RPBE//r2SCAN+rVV10 run on Mo(110) with 5.4×10¹⁴ Cl/cm² on its terrace, etch step *MoCl4 + *Cl → MoCl5(g) (the Mo is an adatom, and takes Cl from the terrace), 1.12 nm^2 surface supercell (remark: not checked against measurements; the open-shell product is less sure) finished: reaction energy to the separated products = 2.95 eV, energy change on desorption of the gaseous product = 3.10 eV, desorption energy of the gas-phase product from its most stable adsorbed configuration found = 3.61 eV
optB88-vdW//rev-vdW-DF2 run on dissociation of adsorbed N(CH3)3 into adsorbed CH3N(CH2)CH3 and H on the Al/Rh-terminated RhAl(110) surface (remark: not checked against measurements) finished: ΔE of reaction with adsorbates at infinite separation = 0.11 eV
RPBE//rev-vdW-DF2 run on dissociation of adsorbed TiHBr3 into TiBr3* and H* on Al-terminated Al3Ti(110) (remark: this method puts whole depositions too far uphill; the program warned about an electronic state) finished: ΔE of reaction with adsorbates at infinite separation = 0.35 eV
optB88-vdW//rev-vdW-DF2 run on reaction NbHCp2* → NbH(Cp)* + (Cp)* on Si-terminated NbSi2(10-12) (remark: this method puts whole depositions too far uphill) finished: ΔE of reaction with adsorbates at infinite separation = -0.95 eV
r2SCAN+rVV10 run on a-SiO2 with an OH site density of 4.1 sites/nm², reaction O-H* + Si3H8 → O-SiH(SiH3)2* + H2, simulation cell cross-section 1.45 nm² (remark: not checked against measurements; one patch of a glass that a learned potential made; the slab has a lower form) finished: E(adsorbed products) − E(separated reactants) = -0.99 eV, overall reaction energy, separated reactants to separated products = -0.95 eV, gaseous product desorption energy = 0.04 eV
optB88-vdW//rev-vdW-DF2 run on CHNH2* → NH2* + CH* on the Mo/N-terminated β-Mo2N(001) surface (remark: not checked against measurements) finished: ΔE of reaction with adsorbates at infinite separation = -1.21 eV
rev-vdW-DF2 run on surface reaction SiCH3* → CH3* + Si* on the Si-terminated Mo3Si(110) surface (remark: not checked against measurements) finished: ΔE of reaction with adsorbates at infinite separation = 0.12 eV
rev-vdW-DF2 run on elementary step *Al(CH3CH(CH2)CH3)(Me-amd) → *Al(CH3CH(CH2)CH3) + *Me-amd on the Al/Ir termination of IrAl(110), Me-amd: N,N'-dimethylacetamidinate (remark: this method puts whole depositions too far uphill) finished: ΔE of reaction with adsorbates at infinite separation = 0.10 eV
optB88-vdW//rev-vdW-DF2 run on the reaction SiClCH3* → CH3* + SiCl* on Co(0001) (remark: not checked against measurements) finished: ΔE of reaction with adsorbates at infinite separation = 0.19 eV
rev-vdW-DF2//r2SCAN+rVV10 run on bare Ru(0001), reaction [C2H3O2]* + MoO2Cl2 → Cl* + [C2H3O2]MoO2Cl* at a full inhibitor layer of acetic acid (bound by AcOH → C2H3O2* + ½ H2; 7.6 per nm²), less one molecule per cell,, 1.57 nm² cell (remark: not checked against measurements) finished: E(adsorbed products) − E(separated reactants) = -0.61 eV
optB88-vdW//rev-vdW-DF2 run on dissociation of adsorbed HN(CH3)2 into N(CH3)2* and H* on Si-terminated TaSi2(10-12) (remark: not checked against measurements) finished: ΔE of reaction with adsorbates at infinite separation = -0.44 eV
RPBE//rev-vdW-DF2 run on the reaction Co(tmeda)Cl* + Al(CH3)2Cl2* → Co(tmeda)(CH3)Cl* + Al(CH3)Cl2* on Al/Co-terminated CoAl(110), tmeda: tetramethylethylenediamine (remark: this method puts whole depositions too far uphill; a bond is so stretched that an adsorbate may be little more than its pieces; a pose with a barely broken bond is lower) finished: ΔE of reaction with adsorbates at infinite separation = 0.88 eV
optB88-vdW//rev-vdW-DF2 run on the reaction CHCHCHCHCH* → CHCHCHCH* + CH* on N/Ti-terminated TiN(100) (remark: not checked against measurements) finished: ΔE of reaction with adsorbates at infinite separation = 1.14 eV
r2SCAN+rVV10 run on clean Cu(111), reaction C4H4N* + H2O → pyrrole + OH* at a full inhibitor layer of pyrrole (bound by pyrrole → C4H4N* + ½ H2; 4.0 per nm²), simulation cell cross-section 1.48 nm² (remark: this method missed its lab check on layers' densities and losses; other bonds change too) finished: overall reaction energy, separated reactants to separated products = 0.61 eV, gaseous product desorption energy = 1.08 eV
optB88-vdW//rev-vdW-DF2 run on the reaction HN(CH3)2* → CH3NHCH2* + H* on W(110) (remark: not checked against measurements) finished: ΔE of reaction with adsorbates at infinite separation = -0.61 eV
r2SCAN+rVV10//rev-vdW-DF2 run on the reaction CH3C* → CH3* + C* on Si-terminated PtSi(011) (axes b < a < c) (remark: not checked against measurements; the surface itself rearranges) finished: ΔE of reaction with adsorbates at infinite separation = 0.23 eV